W growth on W(110) by thermal ALD, half-cycle A: WBr5, half-cycle B: CH3OH (doses: 10 Pa for 2 s then 100 Pa for 10 s, with 5 s purges) was studied in a mean-field microkinetic model on RPBE//rev-vdW-DF2 (worse than guessing on published processes) (remark: this model missed its lab check; saturation is unsure, as dense layers rebuild the surface; etching; that may be false, as this functional puts deposition too far uphill; etching may be this functional's error), where its net W loading per cycle at T = 400 °C equals -1.4 atoms/nm².